[r²SCAN] LaTiSbO6 (P312): K0 = 145 GPa
[r²SCAN] Tm2ZrNi2 (Pnnm): K0 = 77 GPa
[r²SCAN] AgTa3O8 (Ibam): K0 = 219 GPa
[r²SCAN] NaCd3O4 (Cmmm): K0 = 118 GPa